Simulation summary

- Sn2Co3S2 (#166), neutral S vacancy defect, 28-atom supercell, elemental reference states: vdW-DF-cx (remark: doubtful: it includes the strain energy of another functional's geometry) E_f 3.15 eV
- GaAlIn2S6 (#146), neutral antisite Ga on the In sublattice (site 2 of 2), 30-atom supercell, elemental reference states: PBEsol (remark: doubtful: it includes the strain energy of another functional's geometry) E_f 0.17 eV
- TaBiS4 (#8), neutral Bi vacancy defect, 36-atom supercell, elemental reference states: PBE+D3(BJ) E_f 1.84 eV
- trigonal Te (#154), neutral Te vacancy, 27-atom supercell, elemental reference states: rev-vdW-DF2 (remark: doubtful: the k-mesh, or the interpolation on it, may be too coarse) E_f 1.19 eV; vs observed: Te (P3121): vacancy formation energy 0.8 eV (single crystal, approximate, from quenched-in acceptor concentration attributed to vacancies, quenching)
- ordered Ge1.5Si1.5N4 (#9), neutral Si vacancy defect (site 1 of 3), 28-atom supercell, elemental reference states: MS2 (remark: doubtful: it includes the strain energy of another functional's geometry) E_f 10.85 eV
- ordered Ge0.25Si0.75 (#5), neutral F interstitial, 24-atom simulation cell, Si-rich chemical potentials: SevenNet-l3i5 (machine-learned potential) E_f -2.39 eV
- NiFe (Fmmm), neutral Ni vacancy (next to 7 Fe and 5 Ni), 32-atom cell, Ni-rich: PET-OMat-S (machine-learned potential) E_f 1.70 eV
- ordered Mg0.5Zn0.5O (#123), neutral O vacancy defect (next to 2 Mg and 4 Zn), 32-atom supercell, elemental reference states: PBEsol E_f 4.77 eV
- GaInAsP (#25), neutral P vacancy defect (next to 4 Ga), 24-atom supercell, elemental reference states: revPBE (remark: doubtful: it includes the strain energy of another functional's geometry) E_f 2.20 eV
- InSc2N3 (#139), neutral N vacancy defect (next to 1 In and 5 Sc), 30-atom supercell, elemental reference states: SevenNet-0+D3(BJ) (machine-learned potential) E_f 4.07 eV
- AlGa2Sb3 (#156), neutral Ga vacancy defect (site 1 of 2), 24-atom supercell, elemental reference states: PBE+D4 (remark: doubtful) E_f 1.79 eV
- Sn3TiS8 (#166), neutral H interstitial, 24-atom supercell, elemental reference states: MACE-MPA-0 (machine-learned potential) E_f -0.13 eV
- Co7Zr4Si6 (#229), neutral antisite Si on the Co sublattice (6-fold site), 34-atom supercell, elemental reference states: r²SCAN E_f 2.91 eV
- Hf4Zr2C3N3 (Cm), neutral N vacancy (site 3 of 3), 24-atom cell, from the pure elements: r²SCAN (remark: doubtful) E_f 3.52 eV
- MoWSe2Te2 (#156), neutral antisite W on the Se sublattice (next to 3 Mo), 24-atom supercell, elemental reference states: rev-vdW-DF2 E_f 5.22 eV
- ordered PtS0.25Se1.75, neutral Pt vacancy defect (site 3 of 3) in a sheet, 24-atom supercell, elemental reference states: r²SCAN (remark: doubtful: it includes the strain energy of another functional's geometry) E_f 3.89 eV
- ZrHfSe2Te2 (#10), neutral Zr vacancy defect, 24-atom supercell, elemental reference states: PBE+D3(BJ) E_f 5.00 eV
- HfO2 (#137), neutral Hf self-interstitial, 24-atom simulation cell, Hf-rich chemical potentials: r2SCAN+rVV10 (remark: doubtful: it includes the strain energy of another functional's geometry) E_f 4.74 eV
- ordered In0.5Al0.5Se (#8), neutral antisite Al on the In sublattice (site 1 of 3), 36-atom supercell, elemental reference states: PBE+D3 (remark: doubtful: it includes the strain energy of another functional's geometry) E_f -0.47 eV
- CuAl (#123), neutral Al vacancy defect, +1.5% biaxial (001) strain, 32-atom supercell, Cu-rich conditions: PET-OMAD-S (machine-learned potential) E_f 0.39 eV
- alpha-SnSe (Pnma), neutral Sn vacancy, 32-atom cell, Se-rich: r2SCAN+rVV10 (remark: doubtful: it includes the strain energy of another functional's geometry) E_f 1.61 eV
- ordered AlP0.5As0.5 (#160), neutral Al vacancy defect (next to 4 P), 32-atom supercell, elemental reference states: PBE+D3(BJ) (remark: doubtful: it includes the strain energy of another functional's geometry) E_f 4.26 eV
- α-BiB3O6, neutral O vacancy defect (site 1 of 3), 30-atom supercell, elemental reference states: r²SCAN (remark: doubtful: it includes the strain energy of another functional's geometry) E_f 6.41 eV
- Ag2CsI3 (#63), neutral Cu interstitial, 24-atom supercell, elemental reference states: PBEsol E_f 2.08 eV